First-principles data

formula  system  theory  remark  electron energy at the peak of the ionization cross section [eV]
gaseous SiF3(NH2)  name: aminotrifluorosilane  binary-encounter-Bethe (BEB) theory on G0W0 levels//ωB97X-D3(BJ)  not checked against measurements  104